* In7NP3As3 (Imm2), neutral P interstitial, 28-atom cell, from the pure elements: PBEsol defect formation enthalpy ΔH_f 2.46 eV
* Ti5Sn (Cmmm): r2SCAN formation energy per atom -0.21 eV atom⁻¹